Simulation summary

Within scalar-relativistic r2SCAN, a pair of neutral Ar and Sn atoms in vacuum (lowest electronic state found, relative to the separated-atom limit) (remark: not checked against measurements) is found to have an interaction energy ΔE_int at 1.2 Å of 71.57 eV, an interaction energy ΔE_int at 1.3 Å of 49.51 eV, an interaction energy ΔE_int at 1.4 Å of 34.10 eV, an interaction energy ΔE_int at 1.5 Å of 23.40 eV, an interaction energy ΔE_int at 1.6 Å of 16.02 eV and an interaction energy ΔE_int at 1.8 Å of 7.479 eV.